Calculated properties

Within HSE06 ΔSCF on r²SCAN+rVV10 geometries, a surface Al atom (bonded to 5 O; 0.9 Å below the surface's top heavy atom) of bare amorphous Al2O3 (remark: one small patch, and a learned potential made the glass) is found to have an Al 2p3/2 relative binding energy (substrate line set to zero) of -0.22 eV.